{"compound": "orthorhombic LaNiP₂ (lanthanum nickel phosphide)", "space_group": "Pnma", "method": "DFT (r2SCAN)", "bulk modulus [GPa]": 97}